Compound; System; Functional; Remark; Electric quadrupole coupling constant C_Q of the O-17 nucleus [MHz]
amorphous InGaZnO4 (cooled at 270 K/ps); "O atom (bonded to 2 Ga; 3.87 Å from the defect) at an O vacancy holding one H (charge +1; as H on metal; the missing O was bonded to 1 In, 1 Ga and 1 Zn; nearest metals Ga at 2.0 Å, In at 2.1 Å, Zn at 2.7 Å, In at 3.1 Å and Ga at 3.4 Å)"; HSE06 on r²SCAN geometries; "such values missed their lab check; a learned potential made the glass"; -5.77